Computed values

Crystal  Space group  Method  Calculated band gap with spin-orbit coupling [eV]
monoclinic ScGeTe3  P2_1/m, no. 11  r2SCAN+rVV10  0.00
orthorhombic Hf3B4  Immm, no. 71  DFT-r2SCAN  0.00